Computed values

BeAu (space group P2_13), point defect Ga_Au, 1 out of 16 by r²SCAN -> density of states within about 0.4 eV of the Fermi level 0.128 states/eV per atom
beta-Ge3N4 (space group P6_3/m), neutral point defect v_N (site 1 of 2), N-rich limit, 28-atom supercell by PBE -> formation energy 2.5 eV
SnGe2Se3 (space group P3m1), (11-20)-oriented surface, 6.0 Å thick film by HSE06 -> calculated smallest direct gap 1.073 eV
W3Hf3C5 (space group Cm), point defect B_C (site 3 of 3), doped with 20% boron by PBEsol -> density of states within about 0.4 eV of the Fermi level 0.286 states/eV per atom